Relaxed structures from a DFT study of Zn on Ti's site in TiO2 (P42/mnm)

They can include metastable forms and reference structures, such as a clean host or a free molecule. Learned potentials proposed many of the starting structures, and made any amorphous part.

A periodic cell (O96Ti47Zn, charge -1, net moment 1 μB), relaxed in HSE06:
144
Lattice="0 9.1924 8.8595 9.1924 0 -8.8595 0 9.1924 -8.8595" pbc="T T T"
O 7.796 7.796 -14.754
Ti 9.142 9.276 -14.763
Ti 6.96 6.911 -13.334
O 5.491 8.301 -13.291
O 8.304 10.083 -13.282
O 7.793 7.782 -11.811
Ti 4.579 9.173 -11.798
O 6.001 10.593 -11.812
O 7.792 12.381 -11.811
Ti 9.147 13.758 -11.799
Ti 6.894 6.92 -10.367
O 5.537 12.844 -10.44
O 8.301 5.487 -10.332
O 5.495 8.299 -10.337
O 3.704 10.076 -10.34
O 8.318 10.061 -10.339
Ti 6.997 11.352 -10.304
O 8.307 14.68 -10.34
O 7.795 3.189 -8.854
O 5.998 5.999 -8.859
O 3.193 7.792 -8.863
O 7.793 7.779 -8.863
O 5.995 10.608 -8.873
O 7.769 12.388 -8.877
Ti 9.184 4.645 -8.842
Ti 4.541 9.177 -8.85
Ti 9.187 13.826 -8.847
O 8.293 0.901 -7.382
Ti 6.952 2.332 -7.352
O 5.489 3.699 -7.397
O 3.694 5.49 -7.395
O 8.299 5.489 -7.389
Ti 6.837 6.846 -7.399
Ti 2.303 6.919 -7.353
O 0.89 8.3 -7.39
O 5.49 8.296 -7.388
O 3.708 10.084 -7.384
O 8.31 10.066 -7.384
Ti 2.291 11.476 -7.44
Ti 6.809 11.579 -7.387
O 8.298 14.673 -7.386
Ti 6.865 16.048 -7.425
O 5.527 12.855 -7.265
Ti 4.582 4.597 -6
O 5.999 1.408 -5.905
O 3.193 3.193 -5.907
O 7.783 3.191 -5.909
O 1.398 6.014 -5.916
O 5.998 5.998 -5.921
O 3.177 7.794 -5.919
O 7.786 7.784 -5.893
Ti 4.651 9.198 -5.891
Ti 9.116 9.254 -5.949
O 1.396 10.591 -5.897
O 6.011 10.569 -5.89
O 3.187 12.38 -5.899
O 7.815 12.37 -5.897
Ti 9.163 13.704 -5.892
Ti 4.576 13.825 -5.93
O 6.008 15.201 -5.903
Ti 2.353 2.289 -4.464
O 5.482 3.711 -4.464
O 3.682 5.513 -4.476
Ti 2.208 6.917 -4.459
Ti 2.342 11.501 -4.476
O 3.71 0.901 -4.424
Ti 6.792 2.365 -4.407
O 0.905 3.71 -4.427
O 8.294 5.483 -4.424
Ti 6.964 6.919 -4.434
O 0.888 8.304 -4.436
O 5.478 8.284 -4.428
O 3.709 10.089 -4.437
O 8.297 10.089 -4.426
Ti 6.856 11.476 -4.378
O 0.893 12.896 -4.431
O 5.497 12.89 -4.408
O 3.71 14.682 -4.408
O 8.294 14.674 -4.438
Ti 4.514 4.736 -3.043
O 1.371 6.015 -2.98
O 3.173 7.817 -2.974
O 7.779 7.786 -2.969
Ti 0.051 9.208 -2.97
Ti 4.632 13.832 -3.013
O 3.225 3.189 -2.941
Ti 0.018 4.604 -2.944
O 5.999 5.967 -2.933
Ti 4.531 9.136 -2.946
O 1.404 10.586 -2.949
O 6.009 10.598 -2.949
O 3.186 12.376 -2.95
O 7.79 12.379 -2.949
O 1.406 15.195 -2.944
O 6.003 15.192 -2.942
O 3.193 16.982 -2.944
O 3.646 5.537 -1.6
Ti 2.309 2.351 -1.475
O 0.898 3.71 -1.488
Ti 2.338 6.85 -1.453
Ti 6.866 6.921 -1.474
O 0.895 8.293 -1.482
O 5.482 8.296 -1.487
O 3.704 10.083 -1.474
O 8.301 10.087 -1.48
Ti 2.287 11.521 -1.518
Ti 6.934 11.46 -1.47
O 0.89 12.886 -1.479
O 5.493 12.89 -1.467
O 3.697 14.68 -1.473
Ti 2.295 16.029 -1.483
O 0.893 17.489 -1.48
Ti 4.595 13.737 -0.07
O 1.389 1.391 0.001
O 3.146 3.139 -0.008
Zn 4.557 4.629 0.006
O 1.41 5.996 0.003
O 6.048 6.043 -0.007
O 3.192 7.774 0.001
O 7.799 7.802 -0.002
Ti 0.042 9.078 0.026
Ti 4.617 9.271 0.008
O 1.408 10.588 0.003
O 6.002 10.589 -0.002
O 3.189 12.38 -0.003
O 1.396 15.19 -0.009
Ti 0.033 18.322 -0.008
Ti 2.258 11.452 1.436
O 0.895 3.71 1.482
Ti 2.383 6.894 1.489
O 0.888 8.299 1.492
O 5.486 8.301 1.482
O 3.704 10.086 1.47
O 0.89 12.889 1.468
O 3.654 5.542 1.6
Ti 0.068 4.609 2.968
O 1.379 6.015 2.979
O 3.177 7.816 2.976
Ti 4.644 9.176 2.961
O 1.41 10.6 2.961
Ti 2.232 6.958 4.441
O 0.895 8.3 4.448
Ti 0.052 9.248 5.898
O 1.4 10.598 5.894

A periodic cell (O96Ti47Zn), relaxed in HSE06:
144
Lattice="0 9.1924 8.8595 9.1924 0 -8.8595 0 9.1924 -8.8595" pbc="T T T"
O 7.812 7.818 -14.743
O 8.289 5.495 -13.252
O 8.326 10.098 -13.293
Ti 6.896 6.909 -13.202
O 7.785 7.793 -11.813
Ti 4.548 9.233 -11.817
O 5.997 10.567 -11.816
O 7.74 12.34 -11.8
Ti 9.171 4.616 -11.746
Ti 6.953 11.445 -10.35
O 5.482 12.863 -10.358
O 8.305 5.491 -10.338
Ti 6.851 6.924 -10.302
O 5.486 8.285 -10.332
O 3.694 10.076 -10.335
O 8.304 10.066 -10.329
O 7.552 14.667 -9.727
O 6.367 14.991 -8.973
O 7.777 3.187 -8.864
O 6.005 6.006 -8.865
O 7.792 7.782 -8.864
Ti 4.553 9.135 -8.857
O 3.211 12.367 -8.875
Ti 4.558 13.606 -8.881
O 3.186 7.771 -8.846
O 5.986 10.569 -8.846
O 7.798 12.305 -8.814
O 8.324 0.924 -7.367
Ti 6.933 2.359 -7.364
O 5.479 3.708 -7.382
O 3.685 5.477 -7.386
O 8.305 5.492 -7.411
Ti 6.892 6.831 -7.411
O 0.888 8.299 -7.387
O 5.492 8.279 -7.385
O 3.701 10.073 -7.404
O 8.296 10.053 -7.374
Ti 2.36 11.393 -7.364
Ti 6.877 11.39 -7.414
O 5.5 12.877 -7.38
Ti 2.237 6.943 -7.349
O 8.327 14.71 -7.271
Ti 6.994 16.233 -7.295
O 5.999 1.385 -5.92
O 3.19 3.196 -5.914
O 7.775 3.193 -5.91
Ti 4.566 4.621 -5.943
O 1.416 6.003 -5.883
O 5.991 6 -5.926
O 3.183 7.783 -5.919
O 7.79 7.789 -5.921
Ti 4.663 9.078 -5.87
Ti 9.153 9.148 -5.908
Ti 0.03 9.287 -5.885
O 1.449 10.566 -5.926
O 5.994 10.575 -5.888
O 3.227 12.367 -5.945
O 7.783 12.371 -5.88
Ti 4.688 13.866 -5.94
O 6.029 15.208 -5.917
Ti 9.081 13.744 -5.839
O 0.97 12.822 -4.599
Ti 2.308 2.406 -4.451
O 8.278 5.495 -4.516
Ti 7 6.76 -4.474
Ti 2.359 11.589 -4.458
O 3.722 0.888 -4.438
Ti 6.88 2.346 -4.393
O 0.908 3.7 -4.402
O 5.496 3.714 -4.428
O 3.709 5.489 -4.424
Ti 2.258 6.834 -4.421
O 0.903 8.309 -4.416
O 5.469 8.312 -4.416
O 3.697 10.084 -4.435
O 8.304 10.074 -4.423
Ti 6.828 11.478 -4.418
O 5.488 12.898 -4.426
O 3.713 14.68 -4.443
Ti 2.291 16.087 -4.381
O 5.497 17.479 -4.431
Ti 4.684 4.664 -2.955
O 6.007 6.045 -2.965
O 7.853 7.763 -2.971
Ti 0.058 9.205 -2.962
Ti 4.489 9.25 -2.992
Zn 0.094 13.661 -3.039
Ti 4.572 13.81 -2.956
O 5.995 15.199 -2.953
O 3.196 16.985 -2.958
O 3.19 3.194 -2.947
O 1.418 5.992 -2.942
O 3.193 7.793 -2.94
O 1.388 10.633 -2.938
O 5.99 10.599 -2.946
O 3.161 12.416 -2.942
O 7.783 12.384 -2.947
O 1.41 15.239 -2.948
Ti 6.871 7.177 -1.563
Ti 2.28 2.301 -1.527
O 0.902 3.689 -1.478
O 0.903 8.298 -1.475
O 5.445 8.315 -1.451
O 3.685 10.111 -1.465
O 8.303 10.092 -1.495
Ti 6.898 11.541 -1.476
Ti 2.159 11.573 -1.475
O 5.477 12.9 -1.483
O 3.69 14.676 -1.476
Ti 2.224 16.067 -1.476
O 0.896 17.509 -1.47
O 3.767 5.509 -1.449
Ti 2.378 6.89 -1.449
O 0.841 12.925 -1.364
Ti 0.015 0.054 -0.015
O 1.411 1.41 -0.011
Ti 0.078 4.644 0.032
O 1.431 5.984 -0.01
O 3.184 7.804 -0.001
O 7.773 7.88 0.013
Ti 0.021 9.127 -0.004
Ti 4.595 9.316 -0.017
O 1.393 10.596 0.011
O 5.989 10.596 0.002
O 3.175 12.389 0.009
Ti 4.508 13.727 -0.008
O 1.321 15.204 -0.023
Ti 0.011 13.723 0.15
O 0.902 3.696 1.448
O 3.801 5.522 1.422
Ti 2.391 6.933 1.514
O 0.908 8.295 1.475
O 5.502 8.26 1.46
O 3.695 10.084 1.487
Ti 2.289 11.378 1.501
O 0.864 12.888 1.513
Ti 0.092 4.595 2.937
O 1.431 5.994 2.931
O 3.21 7.786 2.943
Ti 4.682 9.201 2.984
O 1.41 10.606 2.955
O 0.906 8.307 4.42
Ti 0.047 9.263 5.878
O 1.421 10.594 5.901

A periodic cell (O96Ti47Zn, charge -1, net moment 1 μB), relaxed in HSE06:
144
Lattice="0 9.1924 8.8595 9.1924 0 -8.8595 0 9.1924 -8.8595" pbc="T T T"
O 7.818 7.825 -14.76
O 8.293 5.49 -13.252
O 8.333 10.113 -13.304
Ti 6.898 6.904 -13.178
O 7.825 7.834 -11.877
Ti 4.571 9.213 -11.791
O 6 10.565 -11.818
O 7.74 12.34 -11.799
O 5.484 12.859 -10.358
O 8.313 5.482 -10.342
Ti 6.891 6.895 -10.338
O 5.471 8.298 -10.336
O 3.692 10.077 -10.336
O 8.305 10.069 -10.327
Ti 6.95 11.453 -10.347
O 7.555 14.665 -9.731
O 6.369 14.988 -8.977
O 7.773 3.19 -8.865
Ti 4.556 9.125 -8.857
O 3.211 12.366 -8.878
Ti 4.551 13.605 -8.878
O 5.956 5.958 -8.798
O 3.187 7.765 -8.846
O 7.823 7.812 -8.796
O 5.99 10.567 -8.845
O 7.797 12.307 -8.815
Ti 6.886 6.845 -7.483
O 8.324 0.927 -7.373
Ti 6.908 2.366 -7.359
O 5.47 3.691 -7.37
O 3.668 5.469 -7.376
O 8.31 5.486 -7.413
O 0.891 8.298 -7.392
O 5.488 8.282 -7.385
O 3.7 10.072 -7.405
O 8.303 10.071 -7.364
Ti 2.36 11.394 -7.36
Ti 6.873 11.391 -7.409
O 5.497 12.872 -7.385
Ti 2.228 6.938 -7.349
O 8.328 14.709 -7.273
Ti 6.993 16.228 -7.289
O 3.223 12.364 -5.951
O 6.002 1.382 -5.919
O 3.192 3.197 -5.908
O 7.77 3.195 -5.913
Ti 4.574 4.638 -5.946
O 1.412 6.006 -5.88
O 5.981 5.995 -5.912
O 3.185 7.779 -5.919
O 7.795 7.798 -5.899
Ti 4.659 9.083 -5.864
Ti 9.148 9.148 -5.914
Ti 0.021 9.288 -5.89
O 1.447 10.566 -5.932
O 5.997 10.571 -5.89
O 7.778 12.374 -5.878
Ti 4.679 13.875 -5.947
O 6.022 15.205 -5.937
Ti 9.083 13.747 -5.832
O 0.966 12.826 -4.605
Ti 2.319 2.382 -4.476
O 8.277 5.495 -4.518
Ti 6.985 6.771 -4.508
Ti 2.345 11.589 -4.45
O 3.695 14.671 -4.458
O 3.72 0.889 -4.44
Ti 6.885 2.339 -4.394
O 0.906 3.699 -4.402
O 5.496 3.709 -4.423
O 3.705 5.489 -4.419
Ti 2.267 6.843 -4.421
O 0.92 8.319 -4.427
O 5.469 8.311 -4.418
O 3.698 10.083 -4.436
O 8.308 10.078 -4.417
Ti 6.83 11.483 -4.417
O 5.479 12.881 -4.438
Ti 2.313 16.062 -4.38
O 5.492 17.483 -4.432
Ti 4.693 4.661 -2.962
O 6.004 6.042 -2.965
O 7.856 7.764 -2.968
Ti 0.057 9.187 -2.967
Ti 4.486 9.261 -2.978
Zn 0.092 13.662 -3.04
O 5.956 15.161 -3.019
O 3.198 16.979 -2.96
O 3.191 3.191 -2.945
Ti 0.006 4.607 -2.89
O 1.417 5.994 -2.943
O 3.194 7.793 -2.941
O 1.391 10.64 -2.943
O 5.989 10.597 -2.945
O 3.156 12.413 -2.947
O 7.779 12.383 -2.948
Ti 4.601 13.797 -2.95
O 1.41 15.238 -2.948
Ti 6.875 7.175 -1.569
Ti 2.291 2.294 -1.543
O 0.905 3.685 -1.479
O 0.904 8.299 -1.476
O 5.445 8.315 -1.454
O 3.686 10.109 -1.466
O 8.3 10.097 -1.493
Ti 6.927 11.518 -1.476
Ti 2.17 11.577 -1.474
O 5.473 12.897 -1.485
O 3.686 14.672 -1.476
Ti 2.218 16.071 -1.476
O 0.9 17.505 -1.471
O 3.765 5.509 -1.449
Ti 2.384 6.883 -1.444
O 0.838 12.93 -1.365
Ti 0.016 0.063 -0.014
O 1.408 1.406 -0.013
Ti 0.076 4.629 0.041
O 1.43 5.987 -0.011
O 3.184 7.805 -0.003
O 7.772 7.88 0.007
Ti 0.005 9.13 -0.015
Ti 4.608 9.303 0
O 1.395 10.601 0.012
O 5.989 10.594 0
O 3.169 12.385 0.014
Ti 4.532 13.767 -0.018
O 1.32 15.205 -0.022
Ti 0.01 13.719 0.15
O 0.902 3.694 1.445
O 3.795 5.519 1.416
Ti 2.366 6.947 1.513
O 0.922 8.304 1.484
O 5.497 8.264 1.452
O 3.696 10.084 1.486
Ti 2.299 11.393 1.477
O 0.863 12.889 1.514
Ti 0.071 4.609 2.941
O 1.425 5.999 2.926
O 3.213 7.783 2.943
Ti 4.664 9.201 3.002
O 1.414 10.611 2.959
O 0.912 8.309 4.424
Ti 0.06 9.242 5.857
O 1.42 10.589 5.903

A periodic cell (O96Ti47Zn), relaxed in HSE06:
144
Lattice="0 9.1924 8.8595 9.1924 0 -8.8595 0 9.1924 -8.8595" pbc="T T T"
O 7.794 7.797 -14.755
Ti 6.923 6.922 -13.312
O 8.293 10.093 -13.298
Ti 6.906 11.458 -13.315
O 7.786 7.79 -11.818
Ti 4.616 9.215 -11.818
Ti 9.186 9.207 -11.766
O 6.009 10.571 -11.838
O 7.815 12.377 -11.837
Ti 9.159 13.757 -11.817
O 5.536 12.849 -10.465
O 8.297 5.493 -10.336
Ti 6.874 6.881 -10.349
O 5.49 8.3 -10.337
O 3.706 10.087 -10.346
O 8.303 10.081 -10.346
Ti 6.836 11.555 -10.332
O 8.3 14.681 -10.346
O 7.799 3.194 -8.864
Ti 9.175 4.594 -8.864
O 6 6.001 -8.864
O 3.194 7.798 -8.864
O 7.786 7.788 -8.865
Ti 4.585 9.186 -8.864
Ti 9.166 9.164 -8.865
O 5.99 10.609 -8.864
O 7.775 12.395 -8.864
O 8.297 0.899 -7.384
Ti 6.913 2.292 -7.374
O 5.495 3.697 -7.4
O 3.696 5.496 -7.397
O 8.297 5.492 -7.392
Ti 2.345 6.859 -7.375
Ti 6.872 6.877 -7.378
O 0.893 8.302 -7.385
O 5.49 8.3 -7.392
O 3.706 10.087 -7.382
O 8.303 10.08 -7.382
Ti 2.31 11.508 -7.414
Ti 6.838 11.555 -7.397
O 8.3 14.681 -7.382
Ti 6.876 16.075 -7.412
O 5.537 12.849 -7.264
Ti 9.186 9.202 -5.964
O 6.003 1.405 -5.918
O 3.189 3.191 -5.918
O 7.79 3.192 -5.918
Ti 4.599 4.591 -5.87
O 1.404 6.004 -5.917
O 6.002 6.003 -5.922
O 3.191 7.791 -5.917
O 7.786 7.789 -5.91
Ti 0.018 9.206 -5.916
Ti 4.619 9.216 -5.91
O 1.397 10.592 -5.895
O 6.009 10.571 -5.89
O 3.185 12.381 -5.905
O 7.815 12.377 -5.892
Ti 4.599 13.809 -5.931
Ti 9.161 13.759 -5.911
O 6.006 15.202 -5.907
O 5.493 3.701 -4.46
O 3.7 5.494 -4.46
Ti 2.255 6.92 -4.457
O 3.705 0.901 -4.431
Ti 2.305 2.303 -4.421
O 0.898 3.709 -4.431
O 8.294 5.489 -4.431
Ti 6.924 6.921 -4.416
O 0.897 8.296 -4.441
O 5.486 8.296 -4.431
O 3.705 10.094 -4.438
O 8.294 10.092 -4.43
Ti 2.306 11.495 -4.449
Ti 6.914 11.454 -4.414
O 0.898 12.901 -4.438
O 5.494 12.893 -4.409
O 3.7 14.686 -4.409
O 8.293 14.682 -4.438
O 5.486 17.489 -4.438
O 3.185 3.188 -2.964
Ti 0.024 4.619 -2.959
O 1.375 6.013 -2.979
O 6.006 6.01 -2.962
O 3.181 7.819 -2.977
O 7.795 7.797 -2.974
Ti 4.565 9.16 -2.958
O 1.403 10.599 -2.958
O 6.004 10.597 -2.952
O 3.189 12.383 -2.951
O 7.79 12.384 -2.951
Ti 4.609 13.781 -2.997
O 1.405 15.196 -2.952
O 3.192 16.983 -2.952
Ti 4.599 4.619 -2.938
O 6.001 15.196 -2.947
O 3.651 5.542 -1.604
Ti 2.31 2.318 -1.456
O 0.893 3.71 -1.487
Ti 2.349 6.851 -1.472
Ti 6.877 6.884 -1.456
O 0.885 8.307 -1.487
O 5.485 8.302 -1.487
O 3.7 10.088 -1.477
O 8.297 10.092 -1.485
Ti 2.286 11.485 -1.485
Ti 6.921 11.474 -1.495
O 0.892 12.895 -1.477
O 5.494 12.89 -1.47
O 3.696 14.688 -1.471
Ti 2.346 16.048 -1.492
O 0.894 17.494 -1.484
O 1.39 1.392 -0.005
O 3.139 3.143 -0.005
Zn 4.593 4.599 -0.005
O 1.411 5.996 -0.005
O 6.051 6.055 -0.005
O 3.196 7.78 -0.005
O 7.803 7.805 -0.005
Ti 4.615 9.225 -0.005
O 1.407 10.602 -0.005
O 6 10.588 -0.005
O 3.192 12.385 -0.005
Ti 4.612 13.735 -0.006
Ti 0.02 13.815 -0.005
O 1.396 15.192 -0.005
Ti 0.028 18.353 -0.004
O 0.893 3.71 1.477
Ti 2.35 6.85 1.462
O 0.885 8.306 1.477
O 5.485 8.302 1.477
O 3.7 10.087 1.467
Ti 2.283 11.482 1.473
O 0.892 12.894 1.467
O 3.651 5.542 1.595
Ti 4.564 9.159 2.949
O 1.403 10.599 2.948
Ti 0.026 4.618 2.95
O 1.375 6.012 2.969
O 3.181 7.819 2.968
Ti 2.263 6.91 4.449
O 0.898 8.296 4.431
Ti 0.027 9.198 5.903
O 1.397 10.592 5.886

A periodic cell (O96Ti47Zn, charge -2), relaxed in HSE06:
144
Lattice="0 9.1924 8.8595 9.1924 0 -8.8595 0 9.1924 -8.8595" pbc="T T T"
O 7.793 7.795 -14.756
Ti 6.952 6.941 -13.318
O 8.295 10.09 -13.298
O 7.783 7.787 -11.82
Ti 4.604 9.199 -11.815
Ti 9.181 9.222 -11.764
O 6.009 10.57 -11.841
O 7.815 12.374 -11.834
Ti 9.135 13.729 -11.816
O 5.533 12.848 -10.466
Ti 6.852 6.867 -10.354
O 8.299 5.49 -10.336
O 5.487 8.3 -10.337
O 3.709 10.086 -10.347
O 8.302 10.077 -10.347
Ti 6.831 11.553 -10.323
O 8.301 14.679 -10.345
O 7.801 3.192 -8.864
O 6.001 6.003 -8.864
O 3.195 7.797 -8.864
O 7.785 7.786 -8.865
Ti 9.146 9.119 -8.868
Ti 4.57 9.186 -8.86
O 5.99 10.61 -8.864
O 7.77 12.393 -8.864
O 8.302 0.899 -7.383
Ti 6.937 2.326 -7.366
O 5.496 3.696 -7.402
O 3.696 5.492 -7.395
O 8.299 5.491 -7.394
Ti 2.349 6.853 -7.37
Ti 6.849 6.858 -7.375
O 0.892 8.304 -7.386
O 5.487 8.3 -7.391
O 3.708 10.086 -7.383
O 8.303 10.076 -7.381
Ti 2.3 11.509 -7.423
Ti 6.825 11.56 -7.398
O 8.3 14.679 -7.384
Ti 6.873 16.067 -7.411
O 5.531 12.85 -7.263
Ti 9.173 9.224 -5.967
O 6.006 1.406 -5.917
O 3.189 3.188 -5.915
O 7.789 3.191 -5.919
Ti 4.59 4.609 -5.865
O 1.407 6.009 -5.918
O 6.002 6.001 -5.926
O 3.191 7.792 -5.919
O 7.785 7.787 -5.909
Ti 0.021 9.24 -5.921
Ti 4.607 9.195 -5.906
O 1.399 10.593 -5.897
O 6.01 10.57 -5.888
O 3.184 12.379 -5.903
O 7.814 12.374 -5.894
Ti 9.139 13.728 -5.908
Ti 4.598 13.835 -5.934
O 6.008 15.203 -5.909
Ti 6.868 2.249 -4.454
O 5.493 3.701 -4.459
O 3.706 5.49 -4.46
Ti 2.211 6.921 -4.458
Ti 2.335 11.509 -4.455
O 3.707 0.899 -4.432
Ti 2.34 2.323 -4.433
O 0.897 3.71 -4.432
O 8.296 5.487 -4.43
Ti 6.955 6.944 -4.412
O 0.895 8.298 -4.441
O 5.484 8.296 -4.431
O 3.707 10.091 -4.437
O 8.297 10.089 -4.431
Ti 6.875 11.433 -4.41
O 0.896 12.902 -4.438
O 5.494 12.892 -4.408
O 3.706 14.683 -4.41
O 8.295 14.679 -4.438
O 5.484 17.489 -4.439
O 3.183 3.186 -2.966
Ti 0.026 4.614 -2.961
O 1.375 6.014 -2.98
O 6.008 6.01 -2.96
O 3.179 7.818 -2.974
O 7.793 7.794 -2.972
Ti 4.557 9.145 -2.952
O 1.403 10.599 -2.955
O 6.008 10.597 -2.952
O 3.188 12.38 -2.952
O 7.792 12.382 -2.95
Ti 4.614 13.785 -3.004
O 1.41 15.2 -2.951
O 3.193 16.982 -2.95
Ti 4.621 4.641 -2.939
O 6.001 15.193 -2.944
O 3.653 5.538 -1.603
Ti 2.308 2.328 -1.462
O 0.896 3.713 -1.488
Ti 2.367 6.859 -1.472
Ti 6.883 6.887 -1.457
O 0.881 8.306 -1.487
O 5.486 8.302 -1.487
O 3.703 10.085 -1.478
O 8.301 10.093 -1.485
Ti 2.272 11.472 -1.493
Ti 6.954 11.489 -1.496
O 0.89 12.894 -1.476
O 5.494 12.89 -1.469
O 3.697 14.684 -1.471
Ti 2.355 16.034 -1.493
O 0.893 17.496 -1.483
O 1.393 1.395 -0.004
O 3.14 3.144 -0.005
Ti 0.002 4.635 -0.002
Zn 4.594 4.596 -0.005
O 1.41 5.996 -0.004
O 6.051 6.054 -0.005
O 3.192 7.773 -0.005
O 7.802 7.803 -0.005
Ti 4.651 9.266 -0.002
O 1.411 10.603 -0.004
O 6.004 10.587 -0.006
O 3.192 12.382 -0.005
Ti 4.599 13.698 -0.009
Ti 0.025 13.82 -0.001
O 1.398 15.192 -0.005
Ti 0.037 18.334 -0.003
O 0.895 3.713 1.478
Ti 2.364 6.879 1.46
O 0.883 8.305 1.477
O 5.486 8.303 1.477
O 3.703 10.086 1.466
Ti 2.265 11.458 1.464
O 0.889 12.894 1.466
O 3.652 5.541 1.594
O 1.405 10.599 2.946
Ti 0.039 4.622 2.958
O 1.375 6.014 2.971
O 3.18 7.819 2.964
Ti 4.565 9.147 2.95
O 0.898 8.297 4.434
Ti 2.228 6.912 4.455
Ti 0.051 9.231 5.903
O 1.399 10.593 5.89
